Calculated properties

1. gas-phase silyl group transfer between SiF$_4$ and Si$_2$Cl$_6$ producing SiCl$_3$SiF$_3$ and SiCl$_3$F: CCSD(T)//ωB97X-D3(BJ) (remark: not checked against measurements) ΔH of reaction at 298 K 26.7 kJ mol⁻¹
2. gas-phase oxidative addition Rh(MeCp) + Cl2 → Rh(MeCp)Cl2: r2SCAN-D4//ωB97X-D3(BJ) (remark: the same calculation in ωB97M-V missed its lab check on transition metals' reaction enthalpies) ΔH of reaction at 298 K -503.4 kJ mol⁻¹
3. gas-phase conversion of Ga(CH$_3$)I$_2$ to GaI$_3$ via protonolysis by HI with release of CH$_4$: ωB97M-V//ωB97X-D3(BJ) ΔH of reaction at 298 K -117.7 kJ mol⁻¹, reaction free energy ΔG at 100 °C and 1 bar -106.2 kJ mol⁻¹, reaction free energy ΔG at 200 °C and 1 bar -102.8 kJ mol⁻¹, reaction free energy ΔG at 300 °C and 1 bar -99.3 kJ mol⁻¹, reaction free energy ΔG at 400 °C and 1 bar -95.6 kJ mol⁻¹
4. ligand redistribution ZrF$_4$(g) + SiH$_2$I$_2$(g) → ZrF$_3$I(g) + SiH$_2$FI(g): PW6B95-D3(BJ)//ωB97X-D3(BJ) (remark: not checked against measurements) ΔH of reaction at 298 K -15.5 kJ mol⁻¹
5. gas-phase oxidative addition Ru(acac)2(CO) + CH3OH → RuH(CH3O)(acac)2(CO), acac: acetylacetonate: PBE0-D3(BJ)//ωB97X-D3(BJ) (remark: the same calculation in ωB97M-V missed its lab check on transition metals' reaction enthalpies; a species has a lower, rearranged form) ΔH of reaction at 298 K 94.1 kJ mol⁻¹
6. gas-phase conversion of Ta(CH$_3$O)(CH$_3$)$_3$Cl to Ta(CH$_3$O)$_2$(CH$_3$)$_3$ via protonolysis by CH$_3$OH with release of HCl: ωB97M-V//ωB97X-D3(BJ) (remark: this method missed its lab check on transition metals' reaction enthalpies) ΔH of reaction at 298 K 4.3 kJ mol⁻¹, reaction free energy ΔG at 100 °C and 1 bar 9.9 kJ mol⁻¹, reaction free energy ΔG at 200 °C and 1 bar 12.0 kJ mol⁻¹, reaction free energy ΔG at 300 °C and 1 bar 14.1 kJ mol⁻¹, reaction free energy ΔG at 400 °C and 1 bar 16.2 kJ mol⁻¹
7. gas-phase abstraction from Ga(CH$_3$)$_3$ by atomic oxygen to form Ga(CH$_2$)(CH$_3$)$_2$ and OH: r2SCAN-D4//ωB97X-D3(BJ) ΔH of reaction at 298 K -37.2 kJ mol⁻¹
8. the gas-phase oxidative addition PtCl2(CO) + H2S → PtH(SH)Cl2(CO): PBE0-D3(BJ)//ωB97X-D3(BJ) (remark: the same calculation in ωB97M-V missed its lab check on transition metals' reaction enthalpies; a species has a lower, rearranged form) ΔH of reaction at 298 K -27.5 kJ mol⁻¹
9. gas-phase oxidative addition Ir(C2H4)Cp + HBr → IrH(C2H4)CpBr: ωB97M-V//ωB97X-D3(BJ) (remark: this method missed its lab check on transition metals' reaction enthalpies) ΔH of reaction at 298 K -212.7 kJ mol⁻¹, reaction free energy ΔG at 100 °C and 1 bar -155.9 kJ mol⁻¹, reaction free energy ΔG at 200 °C and 1 bar -140.4 kJ mol⁻¹, reaction free energy ΔG at 300 °C and 1 bar -124.9 kJ mol⁻¹, reaction free energy ΔG at 400 °C and 1 bar -109.4 kJ mol⁻¹
10. the gas-phase oxidative addition Ir(EtCp) + HBr → IrH(EtCp)Br: CCSD(T)//ωB97X-D3(BJ) (remark: the same calculation in ωB97M-V missed its lab check on transition metals' reaction enthalpies; strong spin-orbit coupling is left out) ΔH of reaction at 298 K -385.2 kJ mol⁻¹
11. the gas-phase ligand exchange TiHCl3 + SiH4 → TiH2Cl2 + SiH3Cl: PW6B95-D3(BJ)//ωB97X-D3(BJ) (remark: not checked against measurements) ΔH of reaction at 298 K 111.6 kJ mol⁻¹
12. the gas-phase abstraction Nb(CH3O)5 + Cl → Nb(CH3O)4(HCHO) + HCl: r2SCAN-D4//ωB97X-D3(BJ) (remark: the same calculation in ωB97M-V missed its lab check on transition metals' reaction enthalpies) ΔH of reaction at 298 K -64.4 kJ mol⁻¹